DFT results

La-In-Sn compound La2In3Sn in Cm, no. 8 by r²SCAN → mean bond length between the La site and its 16 nearest neighbours 3.717 angstrom